NiAl (Pm-3m), suspended (110)-oriented film, 0.61 nm in thickness,, 3 atomic planes, ordered array of 8.6 N adatoms per nm² on the upper surface, at 300 K, current flow in the [001] direction, resolved by projecting onto atom-centered spheres by r2SCAN meta-GGA (remark: the adsorbed layer is unstable against desorbing as molecules) -> share of the ballistic conductance (on the adsorbed N) 10.7 %, share of the ballistic conductance (layer 1 from the top, Al/Ni) 30.6 %, share of the ballistic conductance (layer 2 from the top, Al/Ni) 32.0 %, share of the ballistic conductance (layer 3 from the top, Al/Ni) 26.7 %
CH3C(CH3)CH3 adsorbate on Ru(0001) by optB88-vdW//rev-vdW-DF2 (remark: the same calculation in rev-vdW-DF2 missed its lab check) -> formation energy (against CH4(g) and H2(g)) 2.00 eV
the gas-phase dissociative electron attachment e⁻ + TiClBr2 → TiClBr⁻ + Br by CCSD(T)//ωB97X-D3(BJ) (remark: not checked against measurements; a ground state's spin is unsure) -> thermochemical threshold energy at 0 K 2.62 eV
bare Cu(110) following hydrogen adsorption, 5.6 × 10¹⁴ cm⁻² H added, reaction H(g) → H(surface), surface unit cell of 0.72 nm² by r2SCAN+rVV10 (remark: this method missed its lab check) -> mean reaction energy (from zero up to this coverage) -2.64 eV
gas-phase negative ion formation via e⁻ + CClBr3 → CClBr2⁻ + Br by CCSD(T)//ωB97X-D3(BJ) (remark: not checked against measurements) -> thermochemical threshold energy at 0 K -0.03 eV
reaction Mo((CH3)3CN)(NH)* → Mo((CH3)3CN)N* + H* on Mo/N-terminated β-Mo2N(001) by harmonic transition-state theory on rev-vdW-DF2 (remark: this method missed its lab check on barriers; the program warned about an electronic state) -> log10 of the forward rate constant in s⁻¹ (200 °C) -1.1, log10 of the forward rate constant in s⁻¹ (300 °C) 1.4, log10 of the forward rate constant in s⁻¹ (400 °C) 3.1, log10 of the backward rate constant in s⁻¹ (300 °C, per site at unit coverages) 4.3
TiSi2 (Fddd), point defect Ag_Ti, a shortest, b intermediate, c longest by RPBE + defect scattering theory (remark: not checked against measurements) -> residual resistivity in the dilute limit (averaged over directions) 40.9 μΩ cm per at.%
amorphous In-Zn-O with In:Zn = 1:3, O atom (bonded to 4 Zn; 3.45 Å from the defect) at an O vacancy holding one H (charge -1; as H on metal; the missing O was bonded to 1 In and 3 Zn; nearest metals Zn at 1.9 Å, Zn at 2.0 Å, Zn at 2.1 Å, In at 2.1 Å and Zn at 3.0 Å) by r2SCAN meta-GGA (remark: such values missed their lab check; a learned potential made the glass; it may ionize in a larger cell; metals trap two of the electrons, and in HSE06 such forms are almost never as stable as charge +1) -> quadrupole coupling C_Q of ¹⁷O 2.36 MHz, field-gradient asymmetry η 0.47